First-principles data

r2SCAN gives monoclinic intermetallic Ti2NbAl9 [No. 12] (biaxial ε∥ = +3%, (001) plane) a unit cell dimension a of 9.677 Å, a b-axis lattice constant of 3.935 Å, a c lattice constant of 11.34 Å, a calculated density of 3.652 g cm⁻³, an average nearest-neighbour interatomic distance of 2.720 Å and a shortest Nb–neighbor distance in the first coordination shell of 2.740 Å.
r2SCAN+rVV10 gives cubic Mg3Pd3P4 (magnesium palladium phosphide) [No. 215] a theoretical band gap of 0.00 eV.